Within r2SCAN, Co2 Fe1 [No. 123] is found to have an energy width of the hyperbolic regime of 0.00 eV, a metric chroma (C*) of 3, a lightness L* of 76, a CIELAB red–green component of 2, a b* of -1 and a lowest plasma energy E_p over electric-field directions of 6.98 eV.

Within r2SCAN, As1 Pt5 Zn1 [No. 123] is found to have a crystal density of 16.89 g/cm^3, an E_compound − E_competing phases of -3 meV atom⁻¹, a cohesive energy of 5.03 eV atom⁻¹ and a density of states at the Fermi level of 0.46 per eV per atom.

Within r2SCAN, Nd2 Pt3 Sn5 [No. 36] is found to have a cell volume per atom of 22.5 Å³/atom.

Within PBEsol, the (10-11) Mg5 Rh2 surface [No. 194] is found to have an E_surf of 1.16 J/m2.

Within AMSET without the carriers' screening of phonons (r2SCAN's bands fitted to HSE06's, with spin-orbit coupling), Aurivillius-phase CaBi2Ta2O9 [No. 36] is found to have a p-type carrier mobility at 600 K computed with AMSET of 0.0 cm²/Vs, a p-type PF_max (AMSET, 600 K) of 2.1 μW/(cm K²), a p-type Seebeck coefficient S (10¹⁹ cm⁻³, 600 K, AMSET) of 581 uV/K, a ZT_max (p-type, T = 600 K, κ_ph assumed) of 0.12, a hole mobility μ_h at 600 K along the second-highest-mobility axis (AMSET) of 0.0 cm²/Vs and a polar optical phonon scattering rate of holes in the pure crystal at 600 K of 624.7 per ps.

Within HSE06, Sm2TlTe [Fm-3m] is found to have an E_f of -0.76 eV atom⁻¹.

Within r2SCAN+rVV10, the (01-18) ordered ZnTe0.5Se0.5 surface [No. 160] is found to have an E_surf of 0.46 J/m2.

Ca6 Hf1 O8 [No. 225] was studied in fully quasi-harmonic phonons in HSE06 (with r2SCAN's k-mesh correction), where its mean linear thermal expansivity at T = 300 K from fully quasi-harmonic HSE06 phonons equals 12.0 ppm/°C.